DFT-HSE06 run on an O vacancy with added H and F near the interface of amorphous SiO2 on amorphous InGaZnO4, 5.6 Å into the amorphous SiO2 from interface 1 (remark: one site in one model; shallow levels aren't counted) finished: stable charge state across the a-InGaZnO₄ band gap = 2 e
DFT-r2SCAN run on Sn on Ga's site with added H near the interface of amorphous Al2O3 on amorphous InGaZnO4, 0.6 Å into the amorphous InGaZnO4 from interface 1 (remark: one site in one model; shallow levels aren't counted) finished: stable charge state across the a-InGaZnO₄ band gap = 2 e
DFT-r2SCAN run on O monovacancy next to 2 La substituted for 2 Hf near the interface of amorphous InGaZnO₄ capped with amorphous HfO₂, 0.0 Å from interface 1 on the amorphous HfO₂ side (remark: one site in one model; shallow levels aren't counted; includes a wider rearrangement of the stack) finished: stable charge state across the a-InGaZnO₄ band gap = 0.00 e